DFT results

According to HSE, Hf0.5Zr0.5O2 in the polar orthorhombic (Pca2₁) phase with anion-site N (6.25%) and compensating vacancies on 3.12% of the O sites (relaxed lattice parameters and positions (zero stress), one Hf16Zr16O58N4 SQS, no configurational averaging) (remark: not checked against measurements) has a mean optical permittivity of 4.73.
At the GGA-PBEsol level, charge-compensated Gd/Ce co-doped polar orthorhombic HfO2 (Pca2_1) with Gd on 6.25% and Ce on 3.12% of cation sites and vacancies on 1.56% of O sites (relaxed lattice parameters and positions (zero stress), one Hf29Gd2CeO63 SQS, no configurational averaging) (remark: not checked against measurements) shows a mean optical permittivity of 5.18.
At the r²SCAN+rVV10 level, tetragonal (P42/nmc) Hf0.5Zr0.5O2:Mn with Mn at a cation-site fraction of 6.25% and compensating V_O at an O-site fraction of 3.12% (relaxed lattice parameters and positions (zero stress), one Hf15Zr15Mn2O62 SQS, no configurational averaging) (remark: not checked against measurements) shows a mean optical permittivity of 4.89.
According to r²SCAN+rVV10, tetragonal (P42/nmc) HfO2:Mg with Mg at a cation-site fraction of 3.12% and compensating V_O at an O-site fraction of 1.56% (in-plane lattice fixed to the polar phase's (111) plane at +2% biaxial strain, most stable orientation of this phase, one Hf31MgO63 special quasirandom structure) (remark: not checked against measurements; the tetragonal cell is distorted, and is tetragonal only on average) has a mean optical permittivity of 4.62.
At the GGA-PBEsol level, the tetragonal polymorph of HfO2 (P42/nmc) with titanium replacing 6.25% of the host cations (in-plane lattice fixed to the polar phase's (111) plane at +2% biaxial strain, most stable orientation of this phase, one Hf30Ti2O64 special quasirandom structure) (remark: not checked against measurements; the tetragonal cell is distorted, and is tetragonal only on average) shows a mean optical permittivity of 5.23.
At the r²SCAN+rVV10 level, polar o-Hf0.5Zr0.5O2 with 6.25% of the cations replaced by Al and 1.56% of the O sites left vacant as compensation (relaxed lattice parameters and positions (zero stress), one Hf15Zr15Al2O63 SQS, no configurational averaging) (remark: not checked against measurements) shows a mean optical permittivity of 4.79.
According to r²SCAN+rVV10, monoclinic (P21/c) HfO2 with Si on 3.12% of the cation sites and Ti on 3.12% of the cation sites (stress-free, one quasi-random Hf30SiTiO64 cell) (remark: not checked against measurements) has a mean optical permittivity of 4.60.
According to HSE, t-phase (P42/nmc) HfO2 with 12.5% Ce substitution on the cation sublattice in a clustered, adjacent-site configuration (Hf28Ce4O64 periodic cell, no epitaxial constraint, relaxed lattice) (remark: not checked against measurements; the tetragonal cell is distorted, and is tetragonal only on average; the cell is held, and may deform if free) has a mean optical permittivity of 4.55.